{"compound": "SrTeSe2", "space_group": "Pm", "system": "point defect Sb_{Se}, Wyckoff 2c, x = -0.01, y = 0.25, z = 0.65, in the chemical potential limit that most favors the defect", "method": "r2SCAN+rVV10 with HSE06 band edges", "remark": "further charges may be stable", "energy of formation for net charge -1 with the electron chemical potential at the VBM [eV]": 2.18}
{"compound": "PtFeTi2Sb2", "space_group": "I-42d", "system": "point defect Ge_{Sb}", "method": "r2SCAN with HSE06 band edges", "number of unpaired electrons (q = 0)": 1, "number of unpaired electrons (q = -1)": 0.00}
{"compound": "wurtzite SiC", "system": "point defect Al_{C}, optimal growth conditions for forming the defect", "method": "r2SCAN with HSE06 band edges", "defect formation energy at mid-gap [eV]": 7.60}
{"compound": "AgK2As3Se6", "space_group": "P21/c", "system": "self-localized hole", "method": "r2SCAN+rVV10", "polaron self-trapping energy [eV]": 0.13, "E_t − E_v [eV]": 0.32, "distortion energy E_dist [eV]": 0.19}